Calculated properties

Cu₃AgSr₂Sb₄ (space group No. 115), V_Sb⁰ center (site 1 of 3), 30-atom cell, from the pure elements | SevenNet-l3i5 (machine-learned potential) | defect formation enthalpy ΔH_f: 0.5 eV
Zn₃AuSr (space group No. 107), Bᵢ⁰ center, 25-atom cell, from the pure elements | r2SCAN | defect formation enthalpy ΔH_f: 1.5 eV
Pt₆CrSb (space group No. 123), V_Pt⁰ center (next to 2 Cr, 8 Pt and 2 Sb), 32-atom cell, from the pure elements | PET-OMat-S (machine-learned potential) | defect formation enthalpy ΔH_f: 0.8 eV
In₈Mg₄Sr (space group No. 12), In_Mg⁰ center, 26-atom cell, from the pure elements | MACE-MPA-0 (machine-learned potential) | defect formation enthalpy ΔH_f: 0.3 eV
SnGaAg₄ (space group No. 12), Snᵢ⁰ center, 24-atom cell, from the pure elements | BEEF-vdW (remark: doubtful: it includes the strain energy of another functional's geometry) | defect formation enthalpy ΔH_f: 2.1 eV
HfSc₂Mg (space group No. 166), Sc_Hf⁰ center, 36-atom cell, from the pure elements | r²SCAN+rVV10 | defect formation enthalpy ΔH_f: 0.0 eV
TiSn2Pt2Se10, neutral Se vacancy (next to 1 Pt and 2 Sn) in a sheet, 30-atom cell, from the pure elements | PBEsol | defect formation enthalpy ΔH_f: 1.5 eV
CuAg₅Au₆ (space group No. 71), Auᵢ⁰ center, 36-atom cell, from the pure elements | PBEsol | defect formation enthalpy ΔH_f: 2.7 eV
Mg4RhPd2Ag (space group R-3m), neutral Ag-on-Pd antisite, 32-atom cell, from the pure elements | OFR2 (remark: doubtful: it includes the strain energy of another functional's geometry) | defect formation enthalpy ΔH_f: 1.0 eV
lithium cobalt phosphate (LiCoPO₄) (space group No. 15), Co_Li⁰ center, 42-atom cell, from the pure elements | r2SCAN | defect formation enthalpy ΔH_f: 4.0 eV
CoV₈ (space group No. 139), Co_V⁰ center (next to 1 Co and 13 V), 27-atom cell, Co-rich | HSE06 (remark: doubtful: it includes the strain energy of another functional's geometry) | defect formation enthalpy ΔH_f: 0.0 eV
UPdSb2 (space group P4/nmm), neutral Pd-on-Sb antisite (4-fold site), 32-atom cell, from the pure elements | PBEsol | defect formation enthalpy ΔH_f: 1.0 eV
SrPtGa6 (space group P4/mmm), neutral Pt-on-Ga antisite (5-fold site), 32-atom cell, from the pure elements | r2SCAN | defect formation enthalpy ΔH_f: -1.3 eV
Ga5AlN3P3 (space group Cm), neutral Ga vacancy (next to 4 P), 36-atom cell, from the pure elements | PET-OMAD-S (machine-learned potential) | defect formation enthalpy ΔH_f: 2.2 eV
Rh₄Mg₈Ca (space group No. 12), Mg_Rh⁰ center, 26-atom cell, from the pure elements | optB88-vdW (remark: doubtful: it includes the strain energy of another functional's geometry) | defect formation enthalpy ΔH_f: 0.9 eV
Zn₂ScLa (space group No. 123), Znᵢ⁰ center, 32-atom cell, from the pure elements | r2SCAN | defect formation enthalpy ΔH_f: 1.5 eV